Computed values

Sr2Mn2OSe2F2 (I4/mmm); HSE06; wavenumber of the lowest-lying optical phonon at the Brillouin zone centre (negative if imaginary): 58.42 cm^-1